Computed values

Task: estimate the r²SCAN result for an N dangling bond (backed by two Al and one Ga) with added F near the interface of SiO2 on the polar faces of Al0.25Ga0.75N (1.0 Å into the Al0.25Ga0.75N from interface 2, the N face, (000-1), of Al0.25Ga0.75N against SiO2) (remark: one site in one model; the site was built around H, so may be tight; a lower structure may be missing; the passivant doesn't stay bonded at the defect; the defect moves or rebonds away from this site; not checked against measurements).
Answer: energy gained by moving F from an interstitial site 4.8 Å into Al0.25Ga0.75N to the bound site, EF at the gap centre of Al0.25Ga0.75N 0.83 eV and binding energy of F (positive for bound) referenced to the F interstitial 4.8 Å deep in Al0.25Ga0.75N, EF at the conduction-band minimum of Al0.25Ga0.75N 0.50 eV

Q: What does ωB97M-V/SMD//B3LYP-D4 give for the aqueous cleavage of the Si-Sb bond of SiF3-SbH2 (a cluster model of antimony-doped silicon) by water (associative route in pure H₂O, 3 explicit waters in addition to the reactants) (remark: this method missed its lab check)?
A: The ΔG(separated reactants → reactant complex) at 25 °C is 26.9 kJ mol⁻¹, the relative Gibbs energy of TS1 (Si-O bond forming and H transfer, 25 °C, separated reactants taken as zero) is 57.6 kJ mol⁻¹, the free energy of intermediate 1 (adduct) at 25 °C with respect to the separated reactants is 17.3 kJ mol⁻¹, the Gibbs free energy change ΔG on going from the separated reactants to the second TS (Si–Sb scission) at 25 °C is 55.0 kJ mol⁻¹, the Gibbs energy of the 2nd intermediate with respect to the infinitely separated reactants at 25 °C (bond ruptured, new group attached to the centre) is 46.0 kJ mol⁻¹ and the free energy at 25 °C of the third activated complex (3 hydrogen transfers) with the separated reactants taken as zero is 52.1 kJ mol⁻¹.

Q: What does LC-ωPBE-D3(BJ)/SMD//B3LYP-D4 give for the formation of In(NH2)2(NH3)(OOH) and In(NH2)3(NH3) from H2O2 and In(NH2)2(NH3)(NHIn(NH2)2(NH3)) in an aqueous medium (pure water as a continuum only, non-dissociated solutes at 1 mol/L) (remark: checked against only a few measurements)?
A: The free energy of reaction ΔGr (T = 25 °C) is -18.8 kJ mol⁻¹.

Q: What does GGA-PBEsol give for the band of the antisymmetric stretch of H bonded to two B (one mode per cell) at the reacting site after the step N-H* + B2H6 → N-B2H5* + H2 on (0001)-oriented β-Si3N4 with 6.0 NH2 and 6.0 NH surface species per nm² (computational cell 1.5 nm² in area) (remark: such values missed their lab check in r2SCAN+rVV10; the product may have lower forms)?
A: The harm. freq. is 1679 cm^-1.

Q: What does HSE give for Ge on Ga's site with added H near the interface of Al2O3 on GaN(0001) (depth 3.5 Å in the GaN, Ga-polar (0001) face against Al2O3, interface 1) (remark: one site in one model; the passivant doesn't stay bonded at the defect; its depth differs with its charge; not checked against measurements)?
A: The E_pass (vs. H2 molecules, EF at GaN midgap, exothermic if negative) is -0.17 eV.

Task: estimate the r²SCAN+rVV10 result for Ti-substituted Pca2₁ ZrO2, 12.5% of cation sites ((111) film, -2% biaxial strain, one Zr28Ti4O64 SQS).
Answer: average Bader charge of Zr 2.69 e

Task: estimate the r²SCAN result for helium diffusing interstitially in zinc-blende InP (path: the lowest for long-range travel, charge 0) (remark: a rival form or path lies close; this method missed its lab check).
Answer: migration barrier at a hydrostatic volumetric strain of -1.5% 0.563 eV, migration barrier at a hydrostatic volumetric strain of +1.5% 0.531 eV, minimum hopping barrier among orientations at ε_biaxial = -2% in the (001) plane 0.561 eV, minimum hopping barrier among orientations at ε_biaxial = +2% in the (001) plane 0.523 eV, Em under [110] uniaxial stress at -1% strain (most favourable orientation) 0.537 eV and Em under [110] uniaxial stress at +1% strain (most favourable orientation) 0.528 eV

Q: What does RPBE on rescaled r²SCAN geometries give for vacancy-trapped bromine in cubic Ta (Im-3m, cubic) (vacancy creation plus Br insertion beside 11 Ta, HBr dissociating to supply Br and give off H2) (remark: not checked against measurements)?
A: The energy of solution ΔE_sol (ZPE not included) is 2.86 eV and the solution energy including r2SCAN zero-point energy is 2.85 eV.

Task: estimate the DD-RSH-CAM result for a boron interstitial defect in α-NbO2 (I4_1/a, tetragonal) (remark: this charge state isn't settled).
Answer: nearest-neighbour B–O distance, charge state +7 1.49 Å, nearest-neighbour B–O distance, charge state +5 1.46 Å, nearest-neighbour B–O distance, charge state +3 1.47 Å and nearest-neighbour B–O distance, charge state +2 1.46 Å

Q: What does r²SCAN+rVV10 on rescaled r²SCAN geometries give for a phosphorus interstitial defect in cubic TiC (Fm-3m, cubic) (P kicks out one C and occupies its site, P2 partial pressure of 1 bar, neglecting compound formation) (remark: not checked against measurements; the lowest interstitial has a host atom off its site, which may take a high barrier to reach; in the undisturbed crystal it would dissolve less, bind to vacancies more strongly and perhaps move faster)?
A: The log₁₀ ceq (dissolved P atoms per host atom, T = 100 °C) is -46.7, the log₁₀ ceq (dissolved P atoms per host atom, T = 400 °C) is -27.6 and the log₁₀ ceq (dissolved P atoms per host atom, T = 800 °C) is -18.8.

Task: estimate the r²SCAN on HSE06 geometries result for La on Zr's site in ZrSiO4 (I41/amd) (charge +1, spin 1, about C1 symmetry, nucleus: O with 1 Si at 1.66 Å and 2 Zr at 2.23 to 2.29 Å, 5.67 Å from the atom with the most spin) (remark: the defect's images may have set the spin's place).
Answer: N↑ − N↓ in the atom's Voronoi cell 0.296 electrons

Task: estimate the r²SCAN+rVV10 result for the reaction Al-O + H2 → Al-H + H-O of one molecule with one Al-O bond in glassy Al2SiO5 (TS, one representative scissile bond (originally 1.76 Å), attacked Al centre bound to 4 O, leaving-group O bound to 3 Al at 114° and 128° to the scissile bond) (remark: a learned potential made the glass; the attacked bond doesn't fully break; a higher saddle may lie on the way).
Answer: Al–O distance (attacked atom to leaving atom) 1.99 Å, separation between the Al under attack and the incoming molecule's attacking H 1.72 Å, H(attacking)–H(transferred) distance 1.50 Å and interatomic distance between the departing O and the migrating H 1.04 Å

Q: What does ωB97M-V//PBE0-D3(BJ) give for the gas-phase reaction MnCp2 + NH3 → MnCp(NH2) + CpH (remark: not checked against measurements; a ground state's spin is unsure)?
A: The reaction Gibbs energy, ΔrG, at T = 500 K and p = 1 bar is 61 kJ mol⁻¹ and the reaction Gibbs energy, ΔrG, at T = 700 K and p = 1 bar is 53 kJ mol⁻¹.

Task: estimate the DD-r²SCAN result for an yttrium dopant on an aluminum site complexed with a silicon dopant on an aluminum site in corundum (Al2O3) (most stable configuration of each charge state) (remark: not checked against measurements).
Answer: (+1/-1) charge transition level above the VBM 8.02 eV, pressure coefficient of the energy separation from the VBM up to the (+1/-1) level 43 meV/GPa and shift per unit pressure of the (+1/-1) trap depth measured from the conduction band edge, EC − ET 7 meV/GPa

Task: estimate the CCSD(T)//ωB97X-D3(BJ) result for the gas-phase ion-pair formation e⁻ + ZnH(OSiMe3) → ZnH⁺ + OSiMe3⁻ + e⁻ (remark: not checked against measurements).
Answer: minimum energy thermochemically required for the reaction at 0 K 9.64 eV

Task: estimate the LAK with a full core hole on r²SCAN geometries result for an O atom (neighbours Ga at 1.87 Å (which has 4 O), Ga at 1.90 Å (5 O), Zn at 2.00 Å (4 O)) in amorphous In-Ga-Zn oxide (In:Ga:Zn = 1:4:1) (defect-free, quenched sample 4, 1 eV broadening, energy scale calibrated to ZnO's measured peak) (remark: such values missed their lab check; a learned potential made the glass).
Answer: O K-edge absorption onset at a cross section of 0.25 Mb 532.70 eV, centroid energy of the O K-edge absorption spectrum between 528 and 548 eV 538.62 eV, E_peak (O K-edge XAS, peak 1 of 3) 534.2 eV, hν at the 2nd of 3 O K-edge absorption maxima 538.6 eV and position of the 3rd of 3 oxygen K-edge X-ray absorption peaks 545.3 eV

Task: estimate the LAK ΔSCF on r²SCAN geometries result for an O atom (neighbours Zn at 1.88 Å (which has 3 O), Zn at 1.98 Å (4 O), Zn at 2.07 Å (4 O), In at 2.17 Å (6 O); 3.48 Å from the defect) at an O vacancy with one H 4.3 Å away (charge -1; as H on metal; the missing O was bonded to 2 In and 2 Zn; the metals nearest to the vacant site are In at 1.7 Å, Zn at 1.9 Å, Zn at 2.0 Å, Zn at 2.6 Å and Zn at 3.3 Å) in amorphous multicomponent oxide with In, Ga and Zn cations in a mole ratio of 1:1:2 (remark: not checked against measurements; a learned potential made the glass; it may ionize in a larger cell; metals trap two of the electrons, and in HSE06 such forms are almost never as stable as charge +1; includes a lasting rearrangement of the glass; without the cell's charged background, about 0.2 eV higher per unit of positive charge).
Answer: O 1s chemical shift in binding energy, referenced to the average of all O sites in the defect-free film 0.16 eV

Q: What does PBE0-D3(BJ) on r²SCAN+rVV10 geometries give for one He atom in a-SiOₓ (x = 1.5, Si44O66 model) (remark: not checked against measurements; the glass is a bond-switching model)?
A: The ΔE_sol (free gas → lowest-energy site, negative if exothermic, median over 5 cells) is -0.05 eV.

Q: What does RPBE give for 3-atom Zn cluster on the Mo(110) surface (unreacted with the surface) (remark: the same calculation in r2SCAN+rVV10 missed its lab check)?
A: The energy change on going from the flat-lying to the heaped or upright form is 0.94 eV.

Q: What does DD-PBE0 on HSE06 geometries give for an yttrium dopant on a zirconium site complexed with a scandium dopant on a hafnium site in ordered Hf0.5Zr0.5O2 (Pc, monoclinic) (polar orthorhombic phase, Hf and Zr in alternate (001) planes, charge -1, spin 1/2, about C1 symmetry, nucleus: O with 1 Hf at 2.04 Å, 1 Sc at 2.16 Å and 1 Zr at 2.16 Å, 2.73 Å from the atom with the most spin) (remark: this charge is never the stable one)?
A: The isotropic hyperfine parameter a for ¹⁷O is -7.47 MHz, the ¹⁷O anisotropic HFCC A_aniso (A∥ = A_iso + 2A_aniso) is -8.17 MHz and the N↑ − N↓ in the atom's Voronoi cell is 0.047 electrons.

Task: estimate the ωB97M-V/SMD//B3LYP-D4 result for Si–Si bond cleavage by water in the Si cluster model Si(SiH3)F2-SiH3 in the aqueous phase (1 extra explicit H2O, pure water, direct path, no adduct) (remark: this method missed its lab check; the change with temperature is unreliable).
Answer: Gibbs free energy barrier at 80 °C (largest rise from the reactants or any preceding minimum) 114.9 kJ mol⁻¹, log10 of the reaction rate per bond in 1/s from the Eyring equation for pure water at 80 °C -4.1, Gibbs free energy barrier at 160 °C (largest rise from the reactants or any preceding minimum) 126.3 kJ mol⁻¹ and log10 of the reaction rate per bond in 1/s from the Eyring equation for pure water at 160 °C -2.3

Task: estimate the optB88-vdW//rev-vdW-DF2 result for cyclo[CH2CH2CH2CH2CH2CH]_ads → cyclo[CH2CH2CH2CH2CHCH]_ads + H_ads at the platinum (111) surface (remark: not checked against measurements).
Answer: reaction energy with each species adsorbed separately -0.04 eV

Task: estimate the r²SCAN+rVV10 on rescaled r²SCAN geometries result for He bound to the Ti vacancy in orthorhombic TiSi2 (Cmcm, orthorhombic) (He coordinated by 10 Si, vacancy formation energy included, He referenced to He gas and removed Ti to elemental Ti) (remark: not checked against measurements).
Answer: energy of solution ΔE_sol (ZPE not included) 4.10 eV and solution energy including r2SCAN zero-point energy 4.20 eV

Task: estimate the result of a mean-field microkinetic model on rev-vdW-DF2 (worse than guessing on published processes) for thermal ALD of RuAl on Al/Ru-terminated RuAl(110) from RuH2(PF3)4, then AlH(CH3)2 (doses: 10 Pa for 2 s then 100 Pa for 10 s, with 5 s purges) (remark: this model missed its lab check; growth from the precursor alone may be false; no growth of RuAl, with solid C favoured; that may be false, as this functional puts deposition too far uphill; the precursor alone deposits more if its residues can form a compound).
Answer: net number of Al atoms deposited per unit area per cycle at 300 °C 0.00 atoms/nm², net number of Ru atoms deposited per unit area per cycle at 300 °C 0.00 atoms/nm², net number of Al atoms deposited per unit area per cycle at 400 °C 0.00 atoms/nm² and net number of Ru atoms deposited per unit area per cycle at 400 °C 0.00 atoms/nm²